formula; space group; functional; remark; result
MoPt2; No. 71; DFT-LDA; -; "DOS near E_F (about ±0.2 eV) 0.636 states/eV per atom; Fermi-surface average of v_F 5.148 10⁵ m/s"
ScTiFe4; No. 216; r²SCAN; doubtful; min. optical phonon freq. at Γ (imag. as negative) 190.8 cm-1
Ti6Nb2CN; No. 225; GGA-PBEsol; -; "polycrystalline longitudinal sound velocity 7.124 km/s; S-wave velocity of the polycrystalline material 3.831 km/s; elastic-constant Debye temperature T_D 523.9 K"
Rh2Cu3; No. 166; MACE-MPA-0 (machine-learned potential); -; "single-crystal elastic constant C44 54.62 GPa; Poisson's ratio (Voigt–Reuss–Hill average) 0.297; polycrystalline longitudinal sound velocity 4.758 km/s; S-wave velocity of the polycrystalline material 2.556 km/s; elastic-constant Debye temperature T_D 353.4 K"